Computed values

1. Sc<sub>5</sub>Rh<sub>4</sub>Ge<sub>10</sub> [P4/mbm], (110) surface: BEEF-vdW, on RPBE's structures adsorption energy ΔE_H calculated with the BEEF-vdW functional -0.41 eV, adsorption energy ΔE<sub>ads</sub> of CO calculated with the BEEF-vdW functional -1.37 eV, difference in adsorption energies (H minus CO) at the BEEF-vdW level 0.96 eV
2. Ca<sub>2</sub>Pd<sub>5</sub>As<sub>2</sub> [P4/mmm], (001) surface: BEEF-vdW, on RPBE's structures adsorption energy ΔE_H calculated with the BEEF-vdW functional 0.46 eV, adsorption energy ΔE<sub>ads</sub> of CO calculated with the BEEF-vdW functional -0.54 eV, difference in adsorption energies (H minus CO) at the BEEF-vdW level 1.00 eV
3. CaZr<sub>2</sub>Ir<sub>2</sub> [I4/mmm], (001) surface: BEEF-vdW, on RPBE's structures adsorption energy ΔE_H calculated with the BEEF-vdW functional -0.49 eV
4. Zr<sub>5</sub>InBi<sub>3</sub> [P6<sub>3</sub>/mcm], (10-10) surface: BEEF-vdW, on RPBE's structures adsorption energy ΔE_H calculated with the BEEF-vdW functional -1.02 eV
5. Zr<sub>2</sub>WSi<sub>2</sub> [P4/mbm], (001) surface, slab: large: BEEF-vdW, on RPBE's structures adsorption energy ΔE_H calculated with the BEEF-vdW functional -1.10 eV
6. MgPd2 [Pnma], (210) surface: BEEF-vdW, on RPBE's structures adsorption energy ΔE_H calculated with the BEEF-vdW functional -0.31 eV, adsorption energy ΔE<sub>ads</sub> of CO calculated with the BEEF-vdW functional -1.42 eV, difference in adsorption energies (H minus CO) at the BEEF-vdW level 1.12 eV
7. Zr<sub>5</sub>S<sub>2</sub> [C2/c], (510) surface: BEEF-vdW, on RPBE's structures adsorption energy ΔE_H calculated with the BEEF-vdW functional -1.10 eV
8. Mg<sub>2</sub>Zr<sub>2</sub>Ag [I4/mmm], (110) surface: BEEF-vdW, on RPBE's structures adsorption energy ΔE_H calculated with the BEEF-vdW functional -0.79 eV
9. TaNb5C6 [C2/m], (131) surface: BEEF-vdW, on RPBE's structures adsorption energy ΔE_H calculated with the BEEF-vdW functional 0.18 eV, adsorption energy ΔE_N calculated with the BEEF-vdW functional -0.14 eV, BEEF-vdW adsorption energy of H relative to that of N 0.32 eV
10. Pd5Bi2 [C2/m], (20-1) surface, slab: large: BEEF-vdW, on RPBE's structures adsorption energy ΔE_H calculated with the BEEF-vdW functional -0.23 eV, adsorption energy ΔE_O calculated with the BEEF-vdW functional 1.72 eV, BEEF-vdW adsorption energy of H relative to that of O -1.94 eV
11. ζ′-Ag<sub>2</sub>Ga, (11-21) surface, slab: large: BEEF-vdW, on RPBE's structures adsorption energy ΔE_H calculated with the BEEF-vdW functional 0.491 eV, adsorption energy ΔE<sub>ads</sub> of CO calculated with the BEEF-vdW functional -0.05 eV, difference in adsorption energies (H minus CO) at the BEEF-vdW level 0.54 eV
12. NaZnGe [Imm2], (011) surface: BEEF-vdW, on RPBE's structures (remark: relaxed again to a volume 11% larger than its try's) adsorption energy ΔE_H calculated with the BEEF-vdW functional -0.22 eV, adsorption energy ΔE<sub>ads</sub> of CO calculated with the BEEF-vdW functional -0.30 eV, difference in adsorption energies (H minus CO) at the BEEF-vdW level 0.08 eV
13. hexagonal close-packed yttrium, (0001) surface: BEEF-vdW, on RPBE's structures adsorption energy ΔE_H calculated with the BEEF-vdW functional -1.01 eV, adsorption energy ΔE<sub>ads</sub> of CO calculated with the BEEF-vdW functional -2.77 eV, difference in adsorption energies (H minus CO) at the BEEF-vdW level 1.76 eV
14. FeBeB [Cmcm], (111) surface: BEEF-vdW, on RPBE's structures adsorption energy ΔE_H calculated with the BEEF-vdW functional -0.70 eV, adsorption energy ΔE<sub>ads</sub> of CO calculated with the BEEF-vdW functional -1.86 eV, difference in adsorption energies (H minus CO) at the BEEF-vdW level 1.17 eV
15. Zr2TiC3 [P-3m1], (10-12) surface: BEEF-vdW, on RPBE's structures adsorption energy ΔE_H calculated with the BEEF-vdW functional -0.61 eV
16. Hf<sub>4</sub>TaN<sub>4</sub> [I4/m], (001) surface: BEEF-vdW, on RPBE's structures adsorption energy ΔE_H calculated with the BEEF-vdW functional -0.39 eV
17. Cu<sub>3</sub>SbS<sub>4</sub> [P-43m], (111) surface: BEEF-vdW, on RPBE's structures adsorption energy ΔE_H calculated with the BEEF-vdW functional -0.61 eV
18. La<sub>3</sub>Ta<sub>2</sub>P<sub>2</sub>N<sub>4</sub> [I4/mmm], (001) surface: BEEF-vdW, on RPBE's structures adsorption energy ΔE_H calculated with the BEEF-vdW functional 0.81 eV
19. Chevrel-phase Mo<sub>3</sub>S<sub>4</sub>, (10-11) surface: BEEF-vdW, on RPBE's structures adsorption energy ΔE_H calculated with the BEEF-vdW functional 0.18 eV, adsorption energy ΔE<sub>ads</sub> of CO calculated with the BEEF-vdW functional -1.20 eV, difference in adsorption energies (H minus CO) at the BEEF-vdW level 1.38 eV
20. Ni3Sb [Pmmn], (001) surface: BEEF-vdW, on RPBE's structures adsorption energy ΔE_H calculated with the BEEF-vdW functional -0.47 eV, adsorption energy ΔE<sub>ads</sub> of OOH calculated with the BEEF-vdW functional 3.48 eV, difference in adsorption energies (H minus OOH) at the BEEF-vdW level -3.95 eV
21. V4AlSnC2 [P-6m2], (0001) surface: BEEF-vdW, on RPBE's structures adsorption energy ΔE_H calculated with the BEEF-vdW functional -0.41 eV, adsorption energy ΔE<sub>ads</sub> of OH calculated with the BEEF-vdW functional -0.75 eV, difference in adsorption energies (H minus OH) at the BEEF-vdW level 0.34 eV
22. Ti2SiN [P63/mmc], (10-10) surface, slab: large: BEEF-vdW, on RPBE's structures adsorption energy ΔE_H calculated with the BEEF-vdW functional -0.08 eV, adsorption energy ΔE_S calculated with the BEEF-vdW functional -1.93 eV, BEEF-vdW adsorption energy of H relative to that of S 1.85 eV
23. CrMn<sub>2</sub>AlB<sub>4</sub> [Pmmm], (111) surface: BEEF-vdW, on RPBE's structures adsorption energy ΔE_H calculated with the BEEF-vdW functional -0.33 eV
24. epsilon-FeSi-type nickel monosilicide, (201) surface: BEEF-vdW, on RPBE's structures adsorption energy ΔE_H calculated with the BEEF-vdW functional -0.03 eV, adsorption energy ΔE<sub>ads</sub> of CO calculated with the BEEF-vdW functional -0.81 eV, difference in adsorption energies (H minus CO) at the BEEF-vdW level 0.78 eV